Q: What does r2SCAN meta-GGA give for interstitial Cl in Nb2N [P-31m] (another low site, Cl next to 6 Nb and 1 N, host N displaced off the lattice sites, 2.07 Å from the nearest ideal Nb site)?
A: The Cl Bader charge is -1.15 e and the Cl Bader volume is 14.1 Å3.

Q: What does r2SCAN on r2SCAN+rVV10 geometries give for a Cl atom (in Cl2Sb; bonded to Sb; one of 2 alike) of the adsorbed product of the step Si-H* + SbCl3 → Si-SbCl2* + HCl on Si(100)-(2×1) with the dangling bond of every dimer atom saturated by one H (coverage 0.85 per nm²) (remark: the product may have lower forms; less sure, as electrons probably drifted into a level that the hole pulls down)?
A: The final-state partial charge on Cl from Bader analysis, including the charge of the core hole is 0.06 e and the extra electrons in the adsorbate's Bader volumes with the core hole relative to the ground state (overestimate of charge transfer) is 0.32.

Task: estimate the r2SCAN on r2SCAN+rVV10 geometries result for a Cl atom (in CH3AlCl; bonded to Al) of reacted AlMe2Cl (split into CH3AlCl2 (with Cl from the slab, on Cl) and CH3 (on Si)) on SiO2(101) (α-cristobalite, 4.9 Cl nm⁻²) (coverage 0.61 per nm²) (remark: other products may be lower).
Answer: Bader charge on Cl in the ground state -0.81 e, final-state partial charge on Cl from Bader analysis, including the charge of the core hole 0.03 e and extra electrons in the adsorbate's Bader volumes with the core hole relative to the ground state (overestimate of charge transfer) 0.12

Task: estimate the r2SCAN on r2SCAN+rVV10 geometries result for a Cl atom (in Cl3Ta; bonded to Ta) of the adsorbed product of the step O-H* + O-TaCl4* → (O)2TaCl3* + HCl (earlier: TaCl5 binds at O-H and loses Cl as HCl) on hydroxylated α-Al2O3(0001) surface with 15.3 bridging OH groups per nm² (coverage 0.73 per nm²) (remark: the product may have lower forms).
Answer: Bader charge on Cl in the ground state -0.56 e, final-state partial charge on Cl from Bader analysis, including the charge of the core hole 0.10 e and extra electrons in the adsorbate's Bader volumes with the core hole relative to the ground state (overestimate of charge transfer) 0.26

Q: What does r2SCAN on r2SCAN+rVV10 geometries give for a Cl atom (in Cl5Si2; bonded to Si; Cl-Si 2.23 Å) of the adsorbed product of the step O-H* + Si2Cl6 → O-Si(SiCl3)Cl2* + HCl (SiCl3 = trichlorosilyl) on hydroxylated monoclinic HfO2(001), with 7.6 bridging OH per nm² (coverage 0.95 per nm²) (remark: the product may have lower forms)?
A: The Bader charge on Cl in the ground state is -0.76 e, the final-state partial charge on Cl from Bader analysis, including the charge of the core hole is -0.01 e and the extra electrons in the adsorbate's Bader volumes with the core hole relative to the ground state (overestimate of charge transfer) is 0.16.

Q: What does r2SCAN on r2SCAN+rVV10 geometries give for a Cl atom (bonded to Ta; Cl-Ta 2.30 Å) of intact adsorbed TaCl5 on bare β-Si3N4(0001) (coverage 0.67 per nm²) (remark: the surface is metastable, as it has a lower form; partly dissociated, with a bond stretched by over 18%; less sure, as electrons probably drifted into a level that the hole pulls down)?
A: The final-state partial charge on Cl from Bader analysis, including the charge of the core hole is 0.10 e and the extra electrons in the adsorbate's Bader volumes with the core hole relative to the ground state (overestimate of charge transfer) is 0.49.

Q: What does r2SCAN on r2SCAN+rVV10 geometries give for a Cl atom (bonded to Si of the surface) of reacted MoOCl4 (split into Cl2MoO (on Co and Si), Cl (on Si) and Cl (on Co and Si)) on CoSi2(111) (bare, Si-Co-Si termination) (coverage 0.91 per nm²) (remark: other products may be lower)?
A: The Bader charge on Cl in the ground state is -0.75 e, the final-state partial charge on Cl from Bader analysis, including the charge of the core hole is -0.05 e and the extra electrons in the adsorbate's Bader volumes with the core hole relative to the ground state (overestimate of charge transfer) is 0.48.